Simulation summary

FePd5H (P3); r²SCAN; largest atomic moment: 3.63 μB; magnetisation: 0.58 T; size of the spin polarisation at Fermi level: 48 %; lead of parallel spins over the best other order: 45.8 meV per magnetic atom
RbTlSnSe4 (I222); r²SCAN; density: 4.80 g/cm³; energy above competing phases: 10 meV/atom; cohesive energy: 2.97 eV/atom
Sc₂TiCo₂ (I4/mmm); GGA-PBE; density: 5.13 g/cm³; energy above competing phases: 26 meV/atom; cohesive energy: 5.01 eV/atom; states at Fermi level: 0.93 per eV per atom
CuAu₃S₂ (P1̄); r²SCAN; net moment: 0.00 μB/atom
Ni2In-type SrF2 (P63/mmc); HSE; calculated least direct gap: 8.16 eV; density: 4.84 g/cm³; energy above competing phases: 172 meV/atom; vs lab value: SrF2 (Fm-3m): density 4.24 g/cm³ (293 K)
Hf₃Ru₃Ge₂P (P6̄2m); r²SCAN; net moment: 0.00 μB/atom
KBeP (P2₁3); HSE; calculated least direct gap: 2.23 eV
BaICl (Pnma); r²SCAN+rVV10; volume: 34.3 Å³/atom
AcAsTe (Pnma); GGA-PBE; calculated least direct gap: 0.20 eV
K₂SrCdSb₂ (Pmc2₁); HSE; calculated least direct gap: 0.86 eV
ScAuGe (P6₃/mmc); GGA-PBE; density: 9.12 g/cm³; energy above competing phases: 97 meV/atom; cohesive energy: 4.27 eV/atom; states at Fermi level: 0.68 per eV per atom
K2Ge4O9 (P63/m); G0W0 with the Bethe-Salpeter equation (from r²SCAN); energy of the lowest direct exciton by G0W0 and the Bethe-Salpeter equation: 5.51 eV; calculated binding energy of the exciton that the optical gap counts: 0.62 eV